DFT results

| compound | space group | method | V/N [Å3/atom] |
|---|---|---|---|
| TaBiRa2O6 | I4/mmm, #139 | HSE06 | 16.3 |
| SnTi2B | R-3m, #166 | r2SCAN | 15.2 |